m-zirconium oxide, pair made of Ge on the Zr site and N on the O site, charge +1, on the O site with 3 Zr at 2.05 to 2.16 Å | r2SCAN meta-GGA (remark: such values missed their lab check) | initial-state O 1s binding-energy shift from the perfect crystal (one atom 3.1 Å from the defect's centre, the higher in value of 2 sorts there) 0.76 eV | initial-state O 1s binding-energy shift from the perfect crystal (one atom 3.3 Å from the defect's centre) -0.02 eV | initial-state O 1s binding-energy shift from the perfect crystal (one atom 3.5 Å from the defect's centre, the lower in value of 2 sorts there) 0.32 eV | initial-state O 1s binding-energy shift from the perfect crystal (one atom 3.5 Å from the defect's centre, the higher in value of 2 sorts there) 0.43 eV | initial-state O 1s binding-energy shift from the perfect crystal (one atom 3.6 Å from the defect's centre) 0.28 eV | initial-state O 1s binding-energy shift from the perfect crystal (one atom 5.2 Å from the defect's centre) 0.48 eV
monoclinic HfO2 (P21/c), Ba on Hf's site next to interstitial H, charge -3, on the O site with 3 Hf at 2.04 to 2.14 Å | r2SCAN meta-GGA (remark: such values missed their lab check) | initial-state O 1s binding-energy shift from the perfect crystal (one atom 1.3 Å from the defect's centre) -1.66 eV | initial-state O 1s binding-energy shift from the perfect crystal (one atom 2.7 Å from the defect's centre) -1.10 eV | initial-state O 1s binding-energy shift from the perfect crystal (one atom 2.8 Å from the defect's centre) -0.44 eV | initial-state O 1s binding-energy shift from the perfect crystal (one atom 2.9 Å from the defect's centre, the lower in value of 2 sorts there) -0.68 eV | initial-state O 1s binding-energy shift from the perfect crystal (one atom 2.9 Å from the defect's centre, the higher in value of 2 sorts there) -0.54 eV | initial-state O 1s binding-energy shift from the perfect crystal (one atom 3.0 Å from the defect's centre) -1.22 eV
sapphire (aluminium oxide), pair made of Ge on the Al site and Zr on the Al site, charge -2 | r2SCAN meta-GGA (remark: such values missed their lab check) | initial-state O 1s binding-energy shift from the perfect crystal (mean over 3 atoms 2.0 Å from the defect's centre) -1.36 eV | initial-state O 1s binding-energy shift from the perfect crystal (mean over 3 atoms 2.6 Å from the defect's centre) -1.05 eV | initial-state O 1s binding-energy shift from the perfect crystal (mean over 3 atoms 3.3 Å from the defect's centre) -0.98 eV | initial-state O 1s binding-energy shift from the perfect crystal (one atom 4.2 Å from the defect's centre) -0.33 eV | initial-state O 1s binding-energy shift from the perfect crystal (mean over 3 atoms 6.1 Å from the defect's centre) -1.17 eV
bixbyite yttrium(III) oxide, pair made of F on the O site and Si on the Y site, charge 0, on the Y site with 6 O at 2.25 to 2.33 Å | r2SCAN meta-GGA (remark: such values missed their lab check) | initial-state O 1s binding-energy shift from the perfect crystal (one atom 3.8 Å from the defect's centre, the higher in value of 2 sorts there) 0.14 eV | initial-state O 1s binding-energy shift from the perfect crystal (one atom 4.1 Å from the defect's centre) 0.08 eV